Computed values

Within r2SCAN with semicore states, a Ga atom (bonded to 4 O at 1.83 to 1.86 Å) (the 3rd highest in coupling of 3 such) in amorphous ternary oxide containing indium and gallium in a mole ratio of 1 to 5 (sample 2, generated by quenching, no defect introduced) (remark: such values missed their lab check; a learned potential made the glass) is found to have a C_Q (e²qQ/h) of ⁷¹Ga of -19.2 MHz.

Within CCSD(T)//ωB97X-D3(BJ), the gas-phase dissociative electron attachment e⁻ + Nb(O)Me3 → NbMe3 + O⁻ (remark: not checked against measurements; some of this molecule's thresholds have a large triples correction) is found to have a thermochemical reaction threshold ΔE(0 K) of 6.85 eV.

2H-stacked WSe2 (P63/mmc) in which vanadium substitutes for 2% of the tungsten atoms (impurity density 3.2×10²⁰ cm⁻³) (layered bulk, neutral dopants in a periodic supercell, undoped r2SCAN+rVV10 lattice parameters, without SOC) was studied in r2SCAN on r2SCAN+rVV10 geometries (remark: the same calculation in HSE06 missed its lab check; the sampled k-points may miss some valleys), where its optical mass of the pristine host at the same hole density with compensating jellium equals 0.858 mₑ and its unscreened intraband plasma energy ħω_p of the undoped host cell charged with an equal number of holes in jellium equals 0.720 eV.

Within DFT-LDA, halite-structured GaN with a cation-site Be occupancy of 12.5% and compensating nitrogen vacancies making up 4.17% of the N sublattice (zero stress, one Ga42Be6N46 special quasirandom structure (SQS)) (remark: the same calculation in HSE06 missed its lab check) is found to have a calculated energy band gap (counting any defect levels) of 1.4 eV.

Within DFT (r2SCAN), hydrogen interstitial defect in amorphous In-Ga-Zn oxide of metal composition In:Ga:Zn = 1:3:2 (charge -1, with H bonded to Zn at 1.82 Å, In at 1.96 Å, Zn at 2.00 Å, and 2.63 Å from the nearest O) (remark: a learned potential made the glass; this method's wavenumbers just missed their lab check) is found to have a highest harmonic vibrational frequency of H of 1256 1/cm and a Bader charge on H of -0.49 e.

The reaction AlBr* + F* + HBr(g) → AlBr2* + HF(g) at a top Al atom (originally bonded to 5 F) on amorphous AlF3 (surface unit cell of 1.39 nm²) was studied in r2SCAN+rVV10 (remark: not checked against measurements; one site of one small amorphous model), where its energy of reaction for ligand uptake equals 0.53 eV.

Within HSE06-D3//r2SCAN+rVV10, BuPO3H2 adsorbed on amorphous SiO2 with 4.1 Si-CH3 per nm² (molecularly adsorbed at 0.69 per nm²) (remark: not checked against measurements; one small patch, and a learned potential made the glass) is found to have a ΔE_ads (negative means binding) of -1.06 eV.

Within LDA on r2SCAN+rVV10 geometries, a (100)-cut slab of alpha-PbO2-type TiO2 (Pbcn) with 5 cationic layers and vacuum on both sides (indexed with a = 4.5 Å, b = 5.5 Å, c = 4.9 Å, no adsorbates) (remark: not checked against measurements) is found to have a surface energy (mean of both faces) of 1.5 J m-2 and an abs. face-to-face vacuum-level offset of 0.00 eV.

Within RPBE//r2SCAN+rVV10, the etch step (*Ge)2(*SiH)SiF + HF(g) → (*Ge)2SiF2 + *SiH2 (HF breaking the Si-Si dimer bond; Ge in place of two of the site's Si neighbours) on Si(100)-(2×1), with one H on each dimer atom (1.18 nm² cell) (remark: not checked against measurements) is found to have an initial-state adsorption energy E_ads (negative values indicate binding) of -0.07 eV and a ΔE from the separated reactants to the product of -0.97 eV.

Within transition-state theory on rev-vdW-DF2//r2SCAN+rVV10, the reaction Mo(CO)6 → Mo(CO)5* + CO* at a full inhibitor layer of isopropanol (bound by iPrOH → C3H7O* + ½ H2; 3.9 per nm²), less one molecule per cell, on bare Mo(110) (1.54 nm² cell, gas at 10 Pa) (remark: not checked against measurements; from a constrained structure, not a true saddle; the inhibitors move aside, over an unknown barrier; with estimated vibrations) is found to have a decadic logarithm of the reverse reaction rate constant, k in s⁻¹, at 250 °C of 11.4 and a log10 γ (γ = reaction probability per collision) at 250 °C of 0.0.

Within DFT (r2SCAN), Rh self-diffusion along the coincidence interface of Rh(111) with Ti-terminated TiN(111) (matched at 16:13 surface cells, rotated by 13.9°, TiN strained by -0.4% and -0.4%) (remark: this method missed its lab check; an idealized interface) is found to have a V_Rh formation energy of 1.39 eV and a formation energy of the Rh self-interstitial atom (SIA) of 4.72 eV.

Within r2SCAN with half a core hole, an O atom (neighbours Ga at 1.85 Å (which has 4 O), Zn at 1.96 Å (4 O), Zn at 2.03 Å (4 O), In at 2.35 Å (6 O)) in amorphous InGaZnO4 (defect-free, quenched sample 3, 1 eV broadening, energy scale calibrated to ZnO's measured peak) (remark: not checked against measurements; a learned potential made the glass) is found to have an oxygen K-edge photoabsorption cross section at peak 1 of 3 of 0.95 Mb, a σ_peak (O K-edge, 2nd of 3 peaks) of 1.33 Mb and an O K-edge XAS peak height (absolute cross section, 3rd of 3 peaks) of 0.39 Mb.